First-principles data

Within HISS, a near-interface Ga dangling bond with three N back-bonds at SiO2 on both polar faces of Al0.25Ga0.75N (0.6 Å into the Al0.25Ga0.75N from interface 1, the metal face, (0001), of Al0.25Ga0.75N against SiO2, total charge 0, reaction: Ga• + H2O → Ga-OH + H) (remark: one path at one site in one model; the released atom ends up bonded, not free; an end point may not be fully relaxed; may include a change elsewhere in the stack; the end is hardly a minimum; the products have a lower arrangement; not checked against measurements) is found to have a final-state energy on the reaction path, measured from the unreacted neutral dangling bond and isolated H2O of 0.41 eV.